First-principles data

Calculations on half-Heusler HfPtGe (F-43m) with PET-MAD-S 1.6 (machine-learned potential) yield a B<sub>0</sub> of 154 GPa. With GFN1-xTB (tight binding), we obtain for cubic ordered InP<sub>0.5</sub>As<sub>0.5</sub> (F-43m) a B<sub>0</sub> of 60 GPa. With PET-OMAD-S (machine-learned potential), we obtain for hexagonal LaZn<sub>3</sub>Si<sub>2</sub> (P6/mmm) a B<sub>0</sub> of 79 GPa. With PET-OMat-S (machine-learned potential), we obtain for ZrTaW2Mo4 (R-3m) a B<sub>0</sub> of 227 GPa. Calculations on Pd (Fm-3m) with PBEsol yield a B<sub>0</sub> of 204 GPa. Experiment gives it a bulk modulus of 187 GPa (fcc). Calculations on orthorhombic NbRuCo<sub>2</sub> (Pmm2) with PET-OMat-S (machine-learned potential) yield a B<sub>0</sub> of 220 GPa. With r2SCAN, we obtain for cubic technetium trioxide (TcO<sub>3</sub>) (Pm-3m) a B<sub>0</sub> of 236 GPa. Calculations on hexagonal Nb<sub>2</sub>SiAs (P6<sub>3</sub>/mmc) with MACE-MPA-0 (machine-learned potential) yield a B<sub>0</sub> of 152 GPa.